DFT results

rev-vdW-DF2 gives the band of the C-C stretch of CH bonded to two C and Hf (the lower in wavenumber of 2 such; 2 modes per cell) at the reacting site after the step O-H* + HfCp2Me2 → O-Hf(C5H5)2Me* + CH4 on α-cristobalite SiO2(101) surface with 4.9 single silanol groups per nm² (in-plane cell area of 1.6 nm²) (remark: not checked against measurements; the product may have lower forms) an absolute IR intensity A per cell (E-field perpendicular to the surface) of 0.9 km/mol.